Calculated properties

transition-state theory on r2SCAN+rVV10 run on Si(111) with every top Si atom bearing a single H, etch step H2O2(g) → H2O (near the surface, with no covalent bond to it) + O (on its neighbour Si and the site's own Si), with the surface's Si-Si (the named bond) parted (the first reaction of H2O2 near the Si-Si back bond of (*Si)2SiF2; once the site has reacted with 1 HF), 1.15 nm² supercell (remark: this method missed its lab check on barriers; another bond may react more easily) finished: log10(rate/s⁻¹) per free site, from the gas at 1 Torr and 25 °C = 1.3, log10(rate/s⁻¹) per free site, from the gas at 1 Torr and 250 °C = 1.4, log10(rate/s⁻¹) per free site, from the gas at 1 Torr and 600 °C = 1.7, log10 of the first-order rate constant in s⁻¹ for reaction of the adsorbed reactant at 25 °C = 6.8, log10 of the first-order rate constant in s⁻¹ for reaction of the adsorbed reactant at 250 °C = 8.8, log10 of the first-order rate constant in s⁻¹ for reaction of the adsorbed reactant at 600 °C = 9.9
transition-state theory on r2SCAN+rVV10 run on amorphous SiO2 surface with an F coverage of 4.1 nm⁻², ligand transfer F* + HCl → Cl* + HF, which hands Cl to a top Si atom (originally bonded to 3 O and 1 F), 1.45 nm² supercell (remark: this method missed its lab check on barriers; one patch of a glass that a learned potential made) finished: log10(rate/s⁻¹) per free site, from the gas at 1 Torr and 150 °C = -16.0, log10(rate/s⁻¹) per free site, from the gas at 1 Torr and 250 °C = -12.4, log10(rate/s⁻¹) per free site, from the gas at 1 Torr and 350 °C = -9.9, log10 of the first-order rate constant in s⁻¹ for reaction of the adsorbed reactant at 150 °C = -9.7, log10 of the first-order rate constant in s⁻¹ for reaction of the adsorbed reactant at 250 °C = -5.6, log10 of the first-order rate constant in s⁻¹ for reaction of the adsorbed reactant at 350 °C = -2.8